First-principles data

| Crystal | System | Theory | Remark | Result |
|---|---|---|---|---|
| amorphous SiO2 with 4.1 OH groups/nm² | N atom (in a molecule with no bond to the surface; bonded to H and 2 C) of intact adsorbed imidazole, 0.69 nm⁻² coverage | r2SCAN ΔSCF on r2SCAN+rVV10 geometries | its lab check passed, but had no case like this; one small patch, and a learned potential made the glass; the surface is metastable, as it has a lower form | N 1s BE (vs. E_vac of the adsorbate-free surface, one-point calibration to experiment) 406.49 eV |
| β-Si3N4(0001) with 6.0 NH2 and 6.0 NH per nm² | surface N atom (bonded to 2 Si, and to Al of the adsorbate; 1.4 Å below the adsorbate-free surface's top heavy atom) beside the adsorbed product of the step N-AlMe2* + NH3 → N-AlMe(NH2)* + CH4 (earlier: AlMe3 monomer binds at N-H and loses Me as CH4), coverage 0.67 per nm² | HSE06 ΔSCF on r2SCAN+rVV10 geometries | its lab check passed, but had no case like this; the product may have lower forms | N 1s BE (vs. E_vac of the adsorbate-free surface, one-point calibration to experiment) 399.96 eV; nitrogen 1s core-electron binding energy shift (ΔCEBE) from the same level in the substrate -0.48 eV |
| gaseous (diethylamino)silane (SiH3(NEt2)) | N atom (bonded to 2 C and Si), single molecule in vacuum | RPBE ΔSCF on r2SCAN+rVV10 geometries | - | vacuum-referenced N 1s core-level binding energy calibrated against one experimental peak 403.92 eV; nitrogen 1s core-electron binding energy shift (ΔCEBE) from N bonded to 3 H in gaseous NH3 -1.60 eV |
| pristine TiN (100) facet | N atom (bonded to 2 C and Si, and to Ti of the surface) of intact adsorbed SiMe3(NMe2), 0.86 nm⁻² coverage | RPBE ΔSCF on r2SCAN+rVV10 geometries | its lab check passed, but had no case like this; the hole is probably overscreened in this small cell | N 1s XPS peak position on a Fermi-referenced binding-energy scale calibrated with one measured line 400.49 eV; nitrogen 1s core-electron binding energy shift (ΔCEBE) from the same level in the substrate 3.27 eV |
| hydroxyl-covered monoclinic HfO2(-111) with OH densities of 2.3 nm⁻² (terminal) and 2.3 nm⁻² (bridging) | N atom (bonded to 2 C and Hf; one of 2 alike) of intact adsorbed Hf(NMe2)4, 0.76 nm⁻² coverage | PBEsol ΔSCF on r2SCAN+rVV10 geometries | its lab check passed, but had no case like this; at best metastable, as a reacted form is lower | N 1s BE (vs. E_vac of the adsorbate-free surface, one-point calibration to experiment) 402.80 eV |
| (2×1)-reconstructed Si(100) surface with one Si–OH and one Si–H per dimer, all Si–OH on the same side of the row | N atom (bonded to 2 C and Zr; accepting an H bond from O; one of 4 alike) of intact adsorbed Zr(NMe2)4, 0.85 nm⁻² coverage | PBEsol ΔSCF on r2SCAN+rVV10 geometries | its lab check passed, but had no case like this; at best metastable, as a reacted form is lower | N 1s BE (vs. E_vac of the adsorbate-free surface, one-point calibration to experiment) 402.21 eV |
| NH2-terminated AlN(0001) with NH3 replacing NH2 on one in four of the top Al atoms | surface N atom (bonded to 2 H and Al, and to Zr of the adsorbate; accepting an H bond from N, donating an H bond to Cl, donating an H bond to N; level with the adsorbate-free surface's top heavy atom; one of 3 alike) beside intact adsorbed ZrCl4, 1.00 nm⁻² coverage | HSE06 ΔSCF on r2SCAN+rVV10 geometries | its lab check passed, but had no case like this; the slab has an unscreened polarization field; the slab's own field lowers the top's lines by roughly 0.55 eV against the substrate's | N 1s BE (vs. E_vac of the adsorbate-free surface, one-point calibration to experiment) 401.54 eV; nitrogen 1s core-electron binding energy shift (ΔCEBE) from the same level in the substrate 0.79 eV |
| GaN(10-10) with coadsorbed NH2 and H, one on each first-layer Ga and N atom, respectively | surface N atom (bonded to 2 H and Ga, and to Hf of the adsorbate; 0.1 Å above the adsorbate-free surface's top heavy atom) beside the adsorbed product of the step N-H* + HfCl4 → N-HfCl3* + HCl, 1.01 nm⁻² coverage | r2SCAN ΔSCF on r2SCAN+rVV10 geometries | its lab check passed, but had no case like this; the product may have lower forms | N 1s BE (vs. E_vac of the adsorbate-free surface, one-point calibration to experiment) 403.00 eV; nitrogen 1s core-electron binding energy shift (ΔCEBE) from the same level in the substrate 1.93 eV; N 1s CLS in the initial-state approximation, relative to the substrate peak 0.65 eV; ΔBE_final(N 1s) vs. substrate peak 1.28 eV |
| hydrogen-passivated Ge(100)-2×1 surface with a single H on every dimer atom | N atom (in C9H24HfN3; bonded to 2 C and Hf; one of 3 alike) of the adsorbed product of the step Ge-H* + Hf(NEtMe)4 → Ge-Hf(NEtMe)3* + HNEtMe, 0.78 nm⁻² coverage | r2SCAN ΔSCF on r2SCAN+rVV10 geometries | its lab check passed, but had no case like this; the product may have lower forms | N 1s BE (vs. E_vac of the adsorbate-free surface, one-point calibration to experiment) 402.63 eV |
| adsorbate-free Ir (111) facet | N atom (bonded to 2 C and Ti) of intact adsorbed Ti(NMe2)4, 0.98 nm⁻² coverage | PBEsol ΔSCF on r2SCAN+rVV10 geometries | its lab check passed, but had no case like this; the hole is probably overscreened in this small cell; a charge-transfer final state, so the main line may lie higher | N 1s XPS peak position on a Fermi-referenced binding-energy scale calibrated with one measured line 397.87 eV |
| adsorbate-free W (110) facet | N atom (bonded to H, N and C, and to W of the surface) of intact adsorbed 1,2,4-triazole, 0.88 nm⁻² coverage | RPBE ΔSCF on r2SCAN+rVV10 geometries | its lab check passed, but had no case like this | N 1s XPS peak position on a Fermi-referenced binding-energy scale calibrated with one measured line 400.54 eV |
| hydroxylated monoclinic ZrO2(-111) surface (4.5 bridging OH/nm²) | N atom (in C9H24N3Zr; bonded to 2 C and Zr) of the adsorbed product of the step O-H* + Zr(NEtMe)4 → O-Zr(NEtMe)3* + HNEtMe, 0.75 nm⁻² coverage | HSE06 ΔSCF on r2SCAN+rVV10 geometries | its lab check passed, but had no case like this; the product may have lower forms | N 1s BE (vs. E_vac of the adsorbate-free surface, one-point calibration to experiment) 402.12 eV |
| bare Rh(111) | N atom (in C4H12N2Si; bonded to 2 C and Si, and to Rh of the surface) of reacted SiH2(NMe2)2 (split into C4H12N2Si (on Rh) and 2 × H (on Rh)), coverage 1.01 per nm² | RPBE ΔSCF on r2SCAN+rVV10 geometries | its lab check passed, but had no case like this; other products may be lower | N 1s XPS peak position on a Fermi-referenced binding-energy scale calibrated with one measured line 398.91 eV |
| bare, unpassivated amorphous InGaZnO4 | N atom (bonded to 2 C and Zr, and to In of the surface) of intact adsorbed Zr(NMe2)4, 0.86 nm⁻² coverage | PBEsol ΔSCF on r2SCAN+rVV10 geometries | its lab check passed, but had no case like this; one small patch, and a learned potential made the glass; partly dissociated, with a bond stretched by over 18% | N 1s BE (vs. E_vac of the adsorbate-free surface, one-point calibration to experiment) 403.94 eV |
| Si(001)–SiO2 interface model 3 | added N atom (bonded to 3 Si at 1.76 to 1.85 Å; 1.1 Å into the Si from the interface) at a Si dangling bond (backed by three Si, a centre of the Pb family) with N in place of the Si (charge 0; 1.1 Å into the Si from the interface) in a stack | PBEsol ΔSCF on HSE06 geometries | atoms' shifts narrowly missed their lab check; one small model of the interface | N 1s core-level binding energy referenced to the Si VBM, calibrated against one measured line 397.64 eV |
| amorphous Al2O3 film on amorphous In3GaZn2O8 | added N atom (bonded to 1 H at 1.02 Å, 1 Ga at 1.91 Å, 1 Zn at 1.98 Å and 1 Al at 2.00 Å; 0.6 Å into the amorphous In3GaZn2O8 from the interface) at an O vacancy with added NH (charge 0; 1.1 Å into the amorphous In3GaZn2O8 from the interface) in a stack | PBEsol ΔSCF on HSE06 geometries | atoms' shifts narrowly missed their lab check; one small model of the interface | EB(N 1s) with respect to the VBM of a-In3GaZn2O8, calibrated with a single experimental peak 395.76 eV |
| bare CoSi2(111), ending in a Si-Co-Si trilayer | N atom (bonded to 3 Si of the surface) of adsorbed atomic N, coverage 0.91 per nm² | RPBE ΔSCF on r2SCAN+rVV10 geometries | its lab check passed, but had no case like this; a bond of the surface opens | N 1s XPS peak position on a Fermi-referenced binding-energy scale calibrated with one measured line 396.59 eV |
| adsorbate-free Ru (0001) facet | N atom (in C2H6N; bonded to 2 C, and to 2 Ru of the surface) of the adsorbed product of the step Ta(NMe2)5 → Ta(NMe2)4* + NMe2*, 0.99 nm⁻² coverage | r2SCAN ΔSCF on r2SCAN+rVV10 geometries | its lab check passed, but had no case like this; the product may have lower forms | N 1s XPS peak position on a Fermi-referenced binding-energy scale calibrated with one measured line 398.58 eV |
| TaN(001)/m-HfO2(001)/TaN(001) stack | N atom (bonded to 5 Ta at 2.03 to 2.15 Å; 4.3 Å into the electrode from the electrode's outer plane) in a stack | r2SCAN ΔSCF | atoms' shifts narrowly missed their lab check; one small model of the interface; the stack has a lower, rebuilt form | Fermi-level-referenced N 1s binding energy (calibrated with one measured line) 397.42 eV; N 1s BE shift vs. the electrode-interior average -0.29 eV |
| bare cubic TaN(100), distorted | surface N atom (bonded to 5 Ta, and to Mo of the adsorbate; 0.5 Å below the adsorbate-free surface's top heavy atom) beside reacted MoF6 (split into F5Mo (on N and Ta) and F (on Ta)), coverage 0.65 per nm² | PBEsol ΔSCF on r2SCAN+rVV10 geometries | its lab check passed, but had no case like this; the thin slab distorts; the surface is metastable, as it has a lower form; the slab is probably too thin, so it may be 0.4 eV off; other products may be lower | N 1s XPS peak position on a Fermi-referenced binding-energy scale calibrated with one measured line 398.21 eV; nitrogen 1s core-electron binding energy shift (ΔCEBE) from the same level in the substrate -0.43 eV |
| amorphous Al2O3 between TaN(001) electrodes | mean line of the regular N atoms inside the electrode in a stack | LAK ΔSCF on r2SCAN geometries | one small model of the interface; the stack has a lower, rebuilt form | Fermi-level-referenced N 1s binding energy (calibrated with one measured line) 397.96 eV |